DFT results

Formula	Symmetry	Method	V/N [A^3/atom]
BaMo₂O₅F₄	P2₁	HSE06+D3	14.7